DFT results

R-3m GeSb2Te4(0001) on I222 Ag2BaSnSe4(010) by r2SCAN+rVV10 with HSE06 band edges (remark: this method missed its lab check) => CBO (film relative to the substrate) -0.34 eV
rhombohedral InSe (0001)/monoclinic Bi₂In₄S₉ (101) by r2SCAN+rVV10 with HSE06 band edges (remark: this method missed its lab check) => CBO (film relative to the substrate) -1.13 eV
Fm-3m SnF3(100) on Fm-3m PbSe(100) by r2SCAN+rVV10 with HSE06 band edges (remark: this method missed its lab check) => CBO (film relative to the substrate) 0.35 eV
rhombohedral GeSb₂Te₄ (0001)/tetragonal AgInSe₂ (101) by r2SCAN+rVV10 with HSE06 band edges (remark: this method missed its lab check) => CBO (film relative to the substrate) 0.23 eV
R-3m Cs2O(0001) on Pnma BiF3(101) by r2SCAN+rVV10 with HSE06 band edges (remark: this method missed its lab check) => CBO (film relative to the substrate) 2.24 eV
R-3c Ga2O3(0001) on Fm-3m PbS(111) by r2SCAN+rVV10 with HSE06 band edges (remark: this method missed its lab check) => CBO (film relative to the substrate) 0.77 eV
cubic PbS (100)/tetragonal InGaP₂ (100) [zincblende (110)] by r2SCAN+rVV10 with HSE06 band edges (remark: this method missed its lab check) => CBO (film relative to the substrate) -1.20 eV
cubic PbTe (110)/tetragonal SmSF (001) by r2SCAN+rVV10 with HSE06 band edges (remark: 4f levels left out; this method missed its lab check) => CBO (film relative to the substrate) 0.29 eV
monoclinic Bi₂Se₃O₁₀ (110)/tetragonal Bi₂O₂Se (103) by r2SCAN+rVV10 with HSE06 band edges (remark: this method missed its lab check) => CBO (film relative to the substrate) 1.89 eV
Pnma SrHfO3(010) on P4/nmm PbBrF(001) by r2SCAN+rVV10 with HSE06 band edges => CBO (film relative to the substrate) 4.05 eV
Fm-3m PbSe(100) on I4/mmm Sr3Ti2O7(001) by r2SCAN+rVV10 with HSE06 band edges (remark: this method missed its lab check) => CBO (film relative to the substrate) -1.69 eV
I-42m Cu2CdSnTe4(101) on Pnma CsPbBr3(010) by r2SCAN+rVV10 with HSE06 band edges (remark: this method missed its lab check) => CBO (film relative to the substrate) -0.04 eV
trigonal La₂O₃ (0001)/cubic Bi₄Si₃O₁₂ (110) by r2SCAN+rVV10 with HSE06 band edges (remark: this method missed its lab check) => CBO (film relative to the substrate) 0.87 eV
I-42d MgGeP2(001) on P-4m2 AlGaAs2(001) [zincblende (100)] by r2SCAN+rVV10 with HSE06 band edges => CBO (film relative to the substrate) -0.11 eV
tetragonal MgGeP₂ (101)/tetragonal CuAlSe₂ (101), coincidence cell 2 by r2SCAN+rVV10 (remark: this method missed its lab check) => CBO (film relative to the substrate) -0.32 eV
cubic AlP (110)/cubic CsPbF₃ (110) by r2SCAN+rVV10 with HSE06 band edges (remark: this method missed its lab check) => CBO (film relative to the substrate) 0.34 eV